Computed values

Task: estimate the AM05 result for La5Te (P4/mmm).
Answer: D(E) averaged from about 0.2 eV below to about 0.2 eV above E_F 1.359 states/eV per atom

Task: estimate the r2SCAN result for BaMgB2O5 (C2).
Answer: wavenumber of the lowest-lying optical phonon at the Brillouin zone centre (negative if imaginary) 112.5 cm⁻¹, mean high-frequency relative permittivity 2.711 and static refractive index n(0) averaged over directions 1.647

Task: estimate the PBEsol result for NaLaAuSb (F-43m) (on the lattice of NaLaAuBi) (remark: without LO-TO splitting).
Answer: highest-frequency Γ mode without LO–TO splitting 156 cm⁻¹

Q: What does PBEsol+SOC give for Hf2FeRh (P4/mmm)?
A: The D(E) averaged from about 0.2 eV below to about 0.2 eV above E_F is 0.644 states/eV per atom, the maximum site-projected spin moment is 0.977 Bohr magnetons and the maximum on-site orbital magnetic moment (absolute value) is 0.031 Bohr magnetons.

Task: estimate the BEEF-vdW result for Cs4BeAs2 (R-3m).
Answer: formation energy from the elements -0.4 eV atom⁻¹

Q: What does HISS give for Pt2CuGa2 (P-3m1)?
A: The D(E) averaged from about 0.2 eV below to about 0.2 eV above E_F is 0.317 states/eV per atom.

Q: What does SevenNet-0 (machine-learned potential) give for VCrNi8 (P4/m) (under biaxial strain of -1.2% in the (001) plane) (remark: without LO-TO splitting)?
A: The highest-frequency Γ mode without LO–TO splitting is 281 cm⁻¹.

Task: estimate the r2SCAN result for ScGa4AlN6 (P3m1) (remark: without LO-TO splitting).
Answer: highest-frequency Γ mode without LO–TO splitting 781 cm⁻¹

Task: estimate the SCAN+rVV10 result for HfTeSe (C2/m) (under 6 GPa).
Answer: atomic volume 24 Å³/atom

Task: estimate the PBEsol result for Mg3Zn2S2SeTe2 (Cm) (remark: doubtful).
Answer: ε(0) 9

Task: estimate the PBEsol result for ScNbC2 (R-3m) (at the lattice parameters of TiNbC2).
Answer: room-temperature resistivity 13 μΩ cm

Task: estimate the r2SCAN+D3(BJ) result for ZnIn2Se4 (zinc indium selenide) (R3m).
Answer: average electron effective mass 0.09 m₀